DFT results

NbWS3Se, sheet by PBE -> DOS within ~0.2 eV of E_F 0.523 states/eV per atom
fluorite-type PtAl2 (Fm-3m), +1% biaxial strain in the (001) plane by MS2 -> DOS within ~0.2 eV of E_F 0.389 states/eV per atom, mean Fermi velocity ⟨v_F⟩ 10.02 10⁵ m/s
TiZn (P-6m2) by PBEsol -> DOS within ~0.2 eV of E_F 0.621 states/eV per atom, mean Fermi velocity ⟨v_F⟩ 3.611 10⁵ m/s, E − E(CsCl-type) 174.7 meV/atom
PdNiGe (P3m1), -0.8% biaxial strain in the (0001) plane by PBE -> DOS within ~0.2 eV of E_F 0.468 states/eV per atom, E_strained − E_unstrained 0.544 meV/atom, average of the two in-plane principal stresses (tension taken as positive) -0.748 GPa
CoFe (Pm-3m) by PBEsol (remark: doubtful) -> DOS within ~0.2 eV of E_F 0.753 states/eV per atom
SrLaFe2O6 (P4/mmm, #123) by optB88-vdW -> DOS within ~0.2 eV of E_F 0.310 states/eV per atom, spin polarization ratio near the Fermi energy -49.44 %, highest spin moment of any atom 2.691 μ_B
Nb3Ir (Pm-3n), -2.4% biaxial strain in the (001) plane by PBEsol (remark: doubtful: the k-mesh, or the interpolation on it, may be too coarse) -> DOS within ~0.2 eV of E_F 0.668 states/eV per atom
Ag6ZnIn (P4/mmm), -2.4% uniaxial strain along [100], other dimensions held by PBE -> DOS within ~0.2 eV of E_F 0.294 states/eV per atom, E_strained − E_unstrained 3.848 meV/atom, uniaxial stress (+ tensile, − compressive) -2.675 GPa
Zr2Ti2CN3 (R-3m, #166), biaxially strained by +1.5% in the (0001) plane by WC -> DOS within ~0.2 eV of E_F 0.351 states/eV per atom
WMoSi4 (Cmmm), -1.5% biaxial strain in the (100) plane by rSCAN -> DOS within ~0.2 eV of E_F 0.065 states/eV per atom
Ni2Ga3 (P-3m1, #164) by SCAN -> DOS within ~0.2 eV of E_F 0.246 states/eV per atom
Hf3Zr2CN4 (Immm), +3.6% biaxial strain in the (001) plane, other dimensions held by vdW-DF-C09 -> DOS within ~0.2 eV of E_F 0.300 states/eV per atom
Ni6ZnAlC2 (P4/mmm) by WC -> DOS within ~0.2 eV of E_F 0.535 states/eV per atom
CoNiSi4 (R-3m, #166), biaxially strained by +2% in the (0001) plane by LDA -> DOS within ~0.2 eV of E_F 0.199 states/eV per atom, E_strained − E_unstrained 11.57 meV/atom, average of the two in-plane principal stresses (tension taken as positive) 7.173 GPa
fcc Ag by LDA -> DOS within ~0.2 eV of E_F 0.263 states/eV per atom, mean Fermi velocity ⟨v_F⟩ 14.18 10⁵ m/s
omega-Zr (P6/mmm) by PBE -> DOS within ~0.2 eV of E_F 0.946 states/eV per atom, mean Fermi velocity ⟨v_F⟩ 3.469 10⁵ m/s
TiMo3N2 (Imm2, #44), biaxially strained by +2% in the (001) plane, cell otherwise fixed by PBE -> DOS within ~0.2 eV of E_F 0.440 states/eV per atom, E_strained − E_unstrained 18.91 meV/atom, average of the two in-plane principal stresses (tension taken as positive) 12.10 GPa
Sr2HfRuO6 (I4/m, #87) by LDA -> DOS within ~0.2 eV of E_F 0.302 states/eV per atom, spin polarization ratio near the Fermi energy -71.67 %, highest spin moment of any atom 1.321 μ_B
MnFePd3Ni3 (Amm2, #38), biaxially strained by +3% in the (001) plane, cell otherwise fixed by RPBE -> DOS within ~0.2 eV of E_F 0.773 states/eV per atom, spin polarization ratio near the Fermi energy -56.44 %, highest spin moment of any atom 3.852 μ_B, E_strained − E_unstrained 22.00 meV/atom, average of the two in-plane principal stresses (tension taken as positive) 8.237 GPa
RbLiCuBr4 (I-4m2) by PBE -> DOS within ~0.2 eV of E_F 0.402 states/eV per atom
ZrN (P63/mmc), -4.5% biaxial strain in the (0001) plane, other dimensions held by WC -> DOS within ~0.2 eV of E_F 0.278 states/eV per atom, E_strained − E_unstrained 107.1 meV/atom, average of the two in-plane principal stresses (tension taken as positive) -34.97 GPa
NbFeCo3Cu3 (P-4m2, #115), -3.6% strain along the [001] axis, no transverse cell relaxation by PBEsol -> DOS within ~0.2 eV of E_F 0.578 states/eV per atom, spin polarization ratio near the Fermi energy -69.31 %, highest spin moment of any atom 2.764 μ_B, uniaxial stress (+ tensile, − compressive) -11.26 GPa
Cr2WMoN4 (P3m1, #156), biaxially strained by -1% in the (0001) plane by PBE -> DOS within ~0.2 eV of E_F 0.553 states/eV per atom, E_strained − E_unstrained 4.264 meV/atom, average of the two in-plane principal stresses (tension taken as positive) -7.352 GPa
Ta2S5 (I4/mmm, #139) by RPBE -> DOS within ~0.2 eV of E_F 0.432 states/eV per atom
B2 TiNi (Pm-3m) by PBE -> DOS within ~0.2 eV of E_F 1.435 states/eV per atom, mean Fermi velocity ⟨v_F⟩ 3.305 10⁵ m/s
Li4CaCdSn2 (R-3m, #166) by r²SCAN+rVV10 -> DOS within ~0.2 eV of E_F 0.243 states/eV per atom
fcc CrH2 by PBEsol (remark: not the ground state) -> DOS within ~0.2 eV of E_F 0.609 states/eV per atom, mean Fermi velocity ⟨v_F⟩ 3.228 10⁵ m/s, spin polarization ratio near the Fermi energy 12.08 %, highest spin moment of any atom 0.722 μ_B
TaSSe (P-6m2, #187) by PBE+D3(BJ) -> DOS within ~0.2 eV of E_F 0.759 states/eV per atom
Ba2RuTaO6 (P4/mmm) by r2SCAN (remark: doubtful) -> DOS within ~0.2 eV of E_F 0.195 states/eV per atom, spin polarization ratio near the Fermi energy -79.28 %
TiPtS2Se2 (P-3m1), +1% biaxial strain in the (0001) plane by r²SCAN+rVV10 (remark: doubtful) -> DOS within ~0.2 eV of E_F 0.264 states/eV per atom
FeNi2O3 (P-3m1, #164) by r2SCAN -> DOS within ~0.2 eV of E_F 0.493 states/eV per atom, spin polarization ratio near the Fermi energy -100 %, highest spin moment of any atom 3.745 μ_B
BiNbSe4 (P-6m2, #187) by PBE+D3(BJ) -> DOS within ~0.2 eV of E_F 0.851 states/eV per atom